First-principles data

Li₂SbNbO₆ (#123) by SCAN (remark: doubtful) => hole effective mass (harmonic mean over directions) 1.624 m_0
ordered Sn₀.₃₇₅Si₀.₆₂₅ (#15), -3.6% uniaxial strain along [100], other dimensions held by DFT (PBE) => hole effective mass (harmonic mean over directions) 0.147 m_0, elastic strain energy 13.77 meV per atom, uniaxial stress σ (positive in tension) -4.890 GPa
GaNbC₂ (#186), -1.5% biaxial strain in the (11-20) plane by LAK (remark: doubtful) => hole effective mass (harmonic mean over directions) 0.752 m_0
CdMnGeO₄ (#74) by DFT (PBEsol) (remark: doubtful: the gap is so narrow that the bands may be inverted) => hole effective mass (harmonic mean over directions) 0.800 m_0
GeBi₂Te₄, 2D sheet, -1% uniaxial strain along a shortest lattice vector by DFT (PBE) => hole effective mass (harmonic mean over directions) 0.490 m_0, elastic strain energy 0.574 meV per atom, 2D uniaxial stress σ (positive in tension) -0.742 N/m
InGaAlP3 (Cm), at 1 GPa by r2SCAN meta-GGA => hole effective mass (harmonic mean over directions) 0.293 m_0
SnWO5 (Pmc21), -2% uniaxial strain along [001] by r2SCAN+SOC (remark: doubtful) => hole effective mass (harmonic mean over directions) 4.332 m_0
Cs₂BiAsO₄ (#5), on the lattice of Cs2BiSbO4 by DFT (PBEsol) => hole effective mass (harmonic mean over directions) 2.239 m_0
BaMg₂PAs (#99) by r2SCAN meta-GGA => hole effective mass (harmonic mean over directions) 0.568 m_0
B₄N₃P (#187) by WC (remark: doubtful: the gap is so narrow that the bands may be inverted) => hole effective mass (harmonic mean over directions) 0.062 m_0
ordered ZnS₀.₅Se₀.₅ (#115), +0.5% biaxial strain in the (001) plane by GLLB-SC => hole effective mass (harmonic mean over directions) 0.333 m_0
YInGa2O6 (P-3m1), +3% biaxial strain in the (0001) plane by DFT (PBE) => hole effective mass (harmonic mean over directions) 2.039 m_0
alpha-NaCoO₂ by DFT (PBEsol) (remark: doubtful) => hole effective mass (harmonic mean over directions) 5.274 m_0
ordered Ge₀.₁Si₀.₉ (#82) by GFN1-xTB (tight binding) => hole effective mass (harmonic mean over directions) 0.280 m_0, Hill-averaged shear modulus GH 45.46 GPa, VRH-averaged elastic modulus E 115.2 GPa, c11 134.8 GPa, c12 52.05 GPa
Mg₃Se₂S (#36), +1% biaxial strain in the (010) plane by DFT (PBEsol) => hole effective mass (harmonic mean over directions) 0.596 m_0, elastic strain energy 0.990 meV per atom, average of the two in-plane principal stresses (tension taken as positive) 0.658 GPa
B₆P₅N (#8), +1.5% shear strain between [100] and [010] by DFT (PBEsol) => hole effective mass (harmonic mean over directions) 0.311 m_0, elastic strain energy 1.357 meV per atom, τ_shear 2.762 GPa
Hf₂ZrSnO₈ (#1), +0.8% uniaxial strain along [001] by vdW-DF-C09 (remark: doubtful) => hole effective mass (harmonic mean over directions) 2.518 m_0
Zn₄S₃O (#8), -1.2% biaxial strain in the (010) plane by PBE+D3(BJ) => hole effective mass (harmonic mean over directions) 0.392 m_0, elastic strain energy 2.199 meV per atom, average of the two in-plane principal stresses (tension taken as positive) -1.607 GPa
NaInW₂O₈ (#3) by DFT (PBEsol) => hole effective mass (harmonic mean over directions) 2.505 m_0
BaPbZrSnO6 (Pmm2) by DFT (PBEsol) => hole effective mass (harmonic mean over directions) 0.701 m_0
ordered In₀.₇₅Ga₀.₂₅Se₀.₆₂₅S₀.₃₇₅ (#6), -2.4% biaxial strain in the (001) plane, other dimensions held by DFT-LDA => hole effective mass (harmonic mean over directions) 0.224 m_0, elastic strain energy 10.20 meV per atom, average of the two in-plane principal stresses (tension taken as positive) -2.732 GPa
ZrCl4 (P2/c), at 6 GPa by GLLB-SC (remark: doubtful) => hole effective mass (harmonic mean over directions) 1.294 m_0
BiFe₂AlO₆ (#146), -3% biaxial strain in the (0001) plane by DFT (PBE) => hole effective mass (harmonic mean over directions) 2.112 m_0, highest spin moment of any atom 3.413 Bohr magnetons, elastic strain energy 18.59 meV per atom, average of the two in-plane principal stresses (tension taken as positive) -8.808 GPa
YLaSi2O7 (C2) by DFT (PBEsol) (remark: doubtful) => hole effective mass (harmonic mean over directions) 2.442 m_0
perovskite CsCdF₃, +3% biaxial strain in the (111) plane by DFT (PBEsol) (remark: doubtful) => hole effective mass (harmonic mean over directions) 1.055 m_0
TlReS₄ (#141) by DFT (PBEsol) => hole effective mass (harmonic mean over directions) 0.773 m_0
MgSn2O5 (Cmcm), +2% uniaxial strain along [010] by DFT (PBEsol) (remark: doubtful) => hole effective mass (harmonic mean over directions) 1.386 m_0
Na₄AgCl₅ (#71) by DFT-LDA (remark: doubtful) => hole effective mass (harmonic mean over directions) 1.537 m_0
Y₂Al₃BN₆ (#156) by DFT (PBE) => hole effective mass (harmonic mean over directions) 0.964 m_0
ordered PbHf₀.₅Ti₀.₅O₃ (#225) by DFT-LDA => hole effective mass (harmonic mean over directions) 0.429 m_0
ordered Ge₀.₁₂₅Si₀.₈₇₅ (#38), -0.5% biaxial strain in the (100) plane by rSCAN => hole effective mass (harmonic mean over directions) 0.209 m_0
La₂ScAlO₆ (#6) by DFT (PBEsol) (remark: doubtful) => hole effective mass (harmonic mean over directions) 1.690 m_0